Relaxed structures from a DFT study of the reaction Ir(CH2CHCH2)(CO)3* → Ir(CO)3* + CH2CHCH2* on Ir(111) precovered with 5.6 NH per nm²

They can include metastable forms and reference structures, such as a clean host or a free molecule. Learned potentials proposed many of the starting structures, and made any amorphous part.

A slab (H9Ir150N9), relaxed in rev-vdW-DF2 with the first 100 atoms held:
168
Lattice="13.643 0 0 -6.8215 11.8152 0 0 0 30" pbc="T T F"
Ir 1.364 0.788 6
Ir 4.093 0.788 6
Ir 6.821 0.788 6
Ir 9.55 0.788 6
Ir 12.279 0.788 6
Ir 0 3.151 6
Ir 2.729 3.151 6
Ir 5.457 3.151 6
Ir 8.186 3.151 6
Ir 10.914 3.151 6
Ir -1.364 5.514 6
Ir 1.364 5.514 6
Ir 4.093 5.514 6
Ir 6.822 5.514 6
Ir 9.55 5.514 6
Ir -2.729 7.877 6
Ir 0 7.877 6
Ir 2.729 7.877 6
Ir 5.457 7.877 6
Ir 8.186 7.877 6
Ir -4.093 10.24 6
Ir -1.364 10.24 6
Ir 1.364 10.24 6
Ir 4.093 10.24 6
Ir 6.822 10.24 6
Ir 0 0 8.228
Ir 2.729 0 8.228
Ir 5.457 0 8.228
Ir 8.186 0 8.228
Ir 10.914 0 8.228
Ir -1.364 2.363 8.228
Ir 1.364 2.363 8.228
Ir 4.093 2.363 8.228
Ir 6.822 2.363 8.228
Ir 9.55 2.363 8.228
Ir -2.729 4.726 8.228
Ir 0 4.726 8.228
Ir 2.729 4.726 8.228
Ir 5.457 4.726 8.228
Ir 8.186 4.726 8.228
Ir -4.093 7.089 8.228
Ir -1.364 7.089 8.228
Ir 1.364 7.089 8.228
Ir 4.093 7.089 8.228
Ir 6.821 7.089 8.228
Ir -5.457 9.452 8.228
Ir -2.729 9.452 8.228
Ir 0 9.452 8.228
Ir 2.729 9.452 8.228
Ir 5.457 9.452 8.228
Ir 0 1.575 10.456
Ir 2.729 1.575 10.456
Ir 5.457 1.575 10.456
Ir 8.186 1.575 10.456
Ir 10.914 1.575 10.456
Ir -1.364 3.938 10.456
Ir 1.364 3.938 10.456
Ir 4.093 3.938 10.456
Ir 6.822 3.938 10.456
Ir 9.55 3.938 10.456
Ir -2.729 6.301 10.456
Ir 0 6.301 10.456
Ir 2.729 6.301 10.456
Ir 5.457 6.301 10.456
Ir 8.186 6.301 10.456
Ir -4.093 8.665 10.456
Ir -1.364 8.665 10.456
Ir 1.364 8.665 10.456
Ir 4.093 8.665 10.456
Ir 6.821 8.665 10.456
Ir -5.457 11.027 10.456
Ir -2.729 11.027 10.456
Ir 0 11.027 10.456
Ir 2.729 11.027 10.456
Ir 5.457 11.027 10.456
Ir 1.364 0.788 12.684
Ir 4.093 0.788 12.684
Ir 6.821 0.788 12.684
Ir 9.55 0.788 12.684
Ir 12.279 0.788 12.684
Ir 0 3.151 12.684
Ir 2.729 3.151 12.684
Ir 5.457 3.151 12.684
Ir 8.186 3.151 12.684
Ir 10.914 3.151 12.684
Ir -1.364 5.514 12.684
Ir 1.364 5.514 12.684
Ir 4.093 5.514 12.684
Ir 6.822 5.514 12.684
Ir 9.55 5.514 12.684
Ir -2.729 7.877 12.684
Ir 0 7.877 12.684
Ir 2.729 7.877 12.684
Ir 5.457 7.877 12.684
Ir 8.186 7.877 12.684
Ir -4.093 10.24 12.684
Ir -1.364 10.24 12.684
Ir 1.364 10.24 12.684
Ir 4.093 10.24 12.684
Ir 6.822 10.24 12.684
Ir 0 0.002 14.934
Ir 2.728 0.013 14.872
Ir 5.457 0.001 14.921
Ir 8.188 0.004 14.89
Ir 1.367 2.361 14.915
Ir 4.098 2.361 14.94
Ir 6.825 2.367 14.883
Ir 9.55 2.353 14.915
Ir 12.272 2.355 14.874
Ir -2.72 4.717 14.892
Ir 0.005 4.712 14.91
Ir 2.732 4.729 14.912
Ir 5.448 4.717 14.876
Ir 8.154 4.709 14.931
Ir -1.361 7.089 14.878
Ir 1.366 7.102 14.893
Ir 4.102 7.097 14.91
Ir 6.815 7.103 14.91
Ir 9.546 7.093 14.874
Ir 0.013 9.449 14.895
Ir -2.73 9.466 14.903
Ir 2.736 9.464 14.936
Ir 5.449 9.452 14.869
Ir 8.178 9.461 14.913
Ir 4.09 11.811 14.949
Ir 5.526 1.538 17.105
Ir -0.037 1.571 17.112
Ir 1.361 3.987 17.124
Ir 9.559 4.027 17.073
Ir -2.718 6.303 17.072
Ir -0.05 6.283 17.066
Ir 2.693 6.335 17.09
Ir 5.498 6.282 17.078
Ir 8.229 6.336 17.07
Ir -4.08 8.626 17.069
Ir -1.411 8.625 17.076
Ir -5.427 11.041 17.117
Ir -2.69 10.999 17.149
Ir -0.075 10.975 17.136
Ir 5.501 10.975 17.11
Ir 2.736 1.575 17.243
Ir 8.213 1.637 17.228
Ir 10.955 1.622 17.219
Ir -1.361 4.001 17.157
Ir 4.071 3.983 17.246
Ir 6.895 8.636 17.171
Ir 4.137 8.658 17.243
Ir 6.873 3.973 17.303
Ir 1.284 8.6 17.264
Ir 2.734 11.034 17.275
N -1.284 2.448 18.434
N 2.733 7.797 18.447
N 5.572 9.464 18.445
N 1.254 10.242 18.427
N -4.06 11.724 18.426
N 9.597 0.844 18.464
N 6.786 2.309 18.474
N 2.653 3.194 18.46
N 5.456 4.845 18.462
H -4.064 11.672 19.449
H 9.591 0.88 19.489
H 6.8 2.304 19.5
H -1.28 2.47 19.459
H 2.644 3.201 19.485
H 5.47 4.881 19.487
H 2.718 7.761 19.471
H 5.607 9.482 19.469
H 1.229 10.232 19.452
